Computed values

alpha-Al2O3, calcium-hafnium pair (Ca_Al–Hf_Al), charge -2, atom: O with 2 Al at 1.82 Å, 1 Ca at 2.08 Å and 1 Hf at 2.09 Å, 2.1 Å from the defect; r2SCAN; QTAIM atomic charge of O in the ground state -1.53 e; Bader charge difference Δq of O (defective minus pristine crystal) 0.14 e
bare Mo(110), band of the antisymmetric Mo-N stretch of NH2 bonded to two Mo (2 modes per cell) at the reacting site after the step N2H4 → NH2* + NH2* (N2H4 dissociates at its N-N bond), 1.1 nm² cell; r2SCAN+rVV10 (remark: not checked against measurements; the product may have lower forms); infrared band strength per cell for out-of-plane polarisation 0.0 km/mol
bare, unpassivated (-111) surface of the monoclinic polymorph of HfO2, Co atom (in C11H10Co2O5; bonded to 4 C and Co, and to O of the surface) of the adsorbed product of the step CCTBA → CO* + C11H10Co2O5* (CCTBA dissociates at its Co-C bond), areal coverage of 0.76 per square nanometer; HSE06 ΔSCF on r2SCAN+rVV10 geometries (remark: not checked against measurements; the product may have lower forms; less sure for a transition metal in a compound); core-level Co 2p3/2 binding-energy shift (relative to Co bonded to 5 C and Co in gaseous CCTBA) -0.79 eV
reaction Rh(MeCp)(chd)* → Rh(cyclo[C(CH2)CHCHCHCH])(chd)* + H* on Rh(211) precovered with 11.2 H per nm², 1.78 nm² cell, chd: 1,3-cyclohexadiene; harmonic transition-state theory on r2SCAN+rVV10//rev-vdW-DF2 (remark: the same calculation in rev-vdW-DF2 missed its lab check on clean surfaces' barriers; the saddle has no imaginary mode on a rigid slab; the slab's lower magnetic state isn't used; may be too fast, as any rise to the separated fragments isn't counted); base-10 logarithm of the reaction probability per incident gas molecule at 300 °C, if not blocked by the layer 0.0